Formula & Symmetry & Method & Net moment [μB/atom] \\
\hline
BS (boron monosulfide) & No. 160 & HSE06+D3 & 0.00 \\
SrAl$_4$O$_7$ (strontium dialuminate) & No. 15 & r²SCAN+rVV10 & 0.00 \\